First-principles data

Q: What does HISS give for a Si dangling bond (backed by three O) with added NH2 near the interface of SiO2 on Si(001) (a-SiO2 side of interface 1, d = 3.1 Å) (remark: one site in one model; the site was built around H, so may be tight; a lower structure may be missing; not checked against measurements)?
A: The binding energy of NH2 at the defect relative to a free NH2 radical (positive if bound), same charge 0 before and after is 5.37 eV, the binding energy (positive if bound) relative to a free NH2 radical (Fermi level at the VBM of Si) is 4.94 eV, the binding energy (positive if bound) relative to a free NH2 radical (Fermi level at mid-gap of Si) is 5.37 eV and the binding energy (positive if bound) relative to a free NH2 radical (Fermi level at the CBM of Si) is 5.37 eV.